{"compound": "the gas-phase dissociative ionization e⁻ + BMe2(Me-amd) → BMe2 + Me-amd⁺ (rearranged) + 2 e⁻", "system": "Me-amd: N,N'-dimethylacetamidinato", "method": "B2GP-PLYP-D3(BJ)//ωB97X-D3(BJ)", "remark": "not checked against measurements", "thermochemical threshold at 0 K [eV]": 13.27}
{"compound": "gas-phase dissociative electron attachment e⁻ + La(NH2)(OEt)2 → La(OEt)2 + NH2⁻", "method": "r2SCAN-D4//ωB97X-D3(BJ)", "remark": "not checked against measurements", "thermochemical threshold at 0 K [eV]": 3.09}
{"compound": "gas-phase dissociative electron attachment e⁻ + Co(CO)2(NO)(py) → Co(CO)(NO)(py)⁻ + CO", "system": "py: pyridine", "method": "ωB97M-V//ωB97X-D3(BJ)", "remark": "not checked against measurements; the double hybrid and the other functionals disagree; spin-contaminated", "thermochemical threshold at 0 K [eV]": 0.12}
{"compound": "gas-phase dissociative electron attachment e⁻ + TeMe(OSiMe3) → Te(OSiMe3) + CH3⁻", "method": "ωB97M-V//ωB97X-D3(BJ)", "remark": "not checked against measurements", "thermochemical threshold at 0 K [eV]": 2.17}
{"compound": "gas-phase ion-pair formation e⁻ + SeCl(NHtBu) → Se(NHtBu)⁺ + Cl⁻ + e⁻", "method": "PBE0-D3(BJ)//ωB97X-D3(BJ)", "remark": "not checked against measurements", "thermochemical threshold at 0 K [eV]": 6.85}
{"compound": "gas-phase dissociative ionization e⁻ + GaH(NMe2)2 → GaH(NMe2) + NMe2⁺ (rearranged) + 2 e⁻", "method": "CCSD(T)//ωB97X-D3(BJ)", "remark": "not checked against measurements", "thermochemical threshold at 0 K [eV]": 9.05}
{"compound": "gas-phase dissociative ionization e⁻ + BMe2(dmae) → BMe(dmae) + CH3⁺ + 2 e⁻", "system": "dmae: 2-dimethylaminoethoxo", "method": "r2SCAN-D4//ωB97X-D3(BJ)", "remark": "not checked against measurements", "thermochemical threshold at 0 K [eV]": 13.88}
{"compound": "the gas-phase dissociative electron attachment e⁻ + SeMe(NEt2) → SeMe⁻ + NEt2", "method": "r2SCAN-D4//ωB97X-D3(BJ)", "remark": "not checked against measurements", "thermochemical threshold at 0 K [eV]": 0.12}
{"compound": "gas-phase dissociative electron capture by ZnCl(OAc) producing the rearrangement ion [Zn(OAc)]⁻ and a free Cl atom", "method": "CCSD(T)//ωB97X-D3(BJ)", "remark": "not checked against measurements", "thermochemical threshold at 0 K [eV]": 2.75}
{"compound": "gas-phase ion-pair formation e⁻ + SbCl2(NEtMe) → SbCl(NEtMe)⁺ + Cl⁻ + e⁻", "method": "PBE0-D3(BJ)//ωB97X-D3(BJ)", "remark": "not checked against measurements", "thermochemical threshold at 0 K [eV]": 6.65}
{"compound": "gas-phase dissociative ionization e⁻ + CrCp(CO)2(NO) → CrCp(CO)2 + NO⁺ + 2 e⁻", "method": "B2GP-PLYP-D3(BJ)//ωB97X-D3(BJ)", "remark": "not checked against measurements; the double hybrid and the other functionals disagree; spin-contaminated", "thermochemical threshold at 0 K [eV]": 13.91}
{"compound": "AsH(NiPr2)⁺ formation from gas-phase AsH2(NiPr2) (e⁻ + AsH2(NiPr2) → AsH(NiPr2)⁺ + H + 2e⁻)", "method": "CCSD(T)//ωB97X-D3(BJ)", "remark": "not checked against measurements", "thermochemical threshold at 0 K [eV]": 9.14}